{"formula": "AgNa2PO4", "sg": "Pmn21, No. 31", "xc": "a calculation of effective masses (r2SCAN on HSE06's structure, without spin-orbit coupling)", "energy separation between the highest and second-highest valence bands at the VBM k-point [eV]": 0.04}
{"formula": "SbAsSe3", "sg": "C2", "xc": "r2SCAN+rVV10", "B_0 [GPa]": 19}
{"formula": "Nd3CaTe4", "sg": "Cmmm, No. 65", "case": "(021) face", "xc": "DFT (r2SCAN)", "work function Φ [eV]": 3.07}
{"formula": "AlSiSe", "sg": "R-3m, No. 166", "xc": "hybrid DFT (HSE06)", "calculated band-gap energy [eV]": 1.68}
{"formula": "cubic Laves phase Cr2Zr", "case": "(211) face, no spin", "xc": "DFT (PBEsol)", "surface energy σ [J m-2]": 2.93}
{"formula": "HgCdTe2", "sg": "P-4m2", "case": "(210) surface", "xc": "r2SCAN+rVV10", "surface energy σ [J m-2]": 0.35}
{"formula": "CoMn3Hf2", "sg": "P4332, No. 212", "xc": "DFT (r2SCAN)", "cell volume per atom [Å³ per atom]": 15.5}
{"formula": "BeFe2As2", "sg": "P21/m, No. 11", "xc": "DFT (r2SCAN)", "D_calc [g/cm3]": 5.59, "E_compound − E_competing phases [meV atom⁻¹]": 125, "crystal binding energy relative to isolated atoms [eV/atom]": 3.80, "electronic DOS g(E_F) [per eV per atom]": 0.31}
{"formula": "AuY8P3S4", "sg": "R-3m, No. 166", "xc": "DFT (r2SCAN)", "D_calc [g/cm3]": 5.23, "E_compound − E_competing phases [meV atom⁻¹]": 46, "crystal binding energy relative to isolated atoms [eV/atom]": 5.61, "electronic DOS g(E_F) [per eV per atom]": 0.42}
{"formula": "GaIn2ScCa2O8", "sg": "C2/m, No. 12", "xc": "AMSET (on r2SCAN's bands)", "μ_e in the photodiode [cm² V⁻¹ s⁻¹]": 153.2, "hole mobility in the photodiode [cm² V⁻¹ s⁻¹]": 4.5}
{"formula": "Cd2HgTe2Se", "sg": "Cmc21, No. 36", "xc": "r2SCAN+rVV10", "magnetization M [μB/atom]": 0.00}
{"formula": "Al4AgNaK2S8", "sg": "P-1, No. 2", "xc": "r2SCAN+rVV10", "E_form [eV/atom]": -1.31}
{"formula": "Au2MgK2", "sg": "Immm, No. 71", "xc": "r2SCAN+rVV10", "cell volume per atom [Å³ per atom]": 28.1}
{"formula": "Ti2DyLaO5S2", "sg": "I4mm, No. 107", "case": "start: r²SCAN", "xc": "GW (G0W0@r2SCAN)", "remark": "4f levels left out", "calculated band-gap energy [eV]": 2.43}
{"formula": "Sn2In6Cu3Li3S14", "sg": "P1, No. 1", "xc": "r2SCAN+rVV10", "B_0 [GPa]": 48}
{"formula": "BeSi2C2", "sg": "P3m1, No. 156", "xc": "DFT (r2SCAN)", "E_form [eV/atom]": 0.08}
{"formula": "Ga2CuAsSe2", "sg": "I-4m2, No. 119", "xc": "DFT (r2SCAN)", "E_form [eV/atom]": -0.52}
{"formula": "ScMo(BO3)2", "sg": "R-3", "case": "temperature: 300", "xc": "Boltzmann equation in r2SCAN+U", "mean fractional linewidth ⟨Γ/ω⟩ at T = 300 K from the r2SCAN+U phonon Boltzmann equation [%]": 0.73, "proportion of κ_lat due to intermode phonon tunnelling at 300 K (Boltzmann transport, r²SCAN+U) [%]": 1.31}
{"formula": "Sn2Pb4Sb2O13", "sg": "C2221, No. 20", "case": "(011) face", "xc": "DFT (r2SCAN)", "surface energy σ [J m-2]": 1.09}
{"formula": "Mn4Pb7O15", "sg": "Pc, No. 7", "xc": "r2SCAN+U", "remark": "the magnetic order is undecided", "largest atomic magnetic moment [μ_B]": 2.63, "spontaneous magnetization [T]": 0.38}
{"formula": "EuBaF4", "sg": "R-3m, No. 166", "xc": "DFT (r2SCAN)", "E_form [eV/atom]": -4.12}
{"formula": "AgLaTl2Te3", "sg": "Cmcm, No. 63", "xc": "hybrid DFT (HSE06)", "calculated band-gap energy [eV]": 1.24}
{"formula": "AlSiSe3", "sg": "P-31m, No. 162", "xc": "hybrid DFT (HSE06)", "calculated direct gap E_g^dir [eV]": 2.98}
{"formula": "Sc2B4O9", "sg": "C2, No. 5", "xc": "DFT (r2SCAN)", "cell volume per atom [Å³ per atom]": 11.3}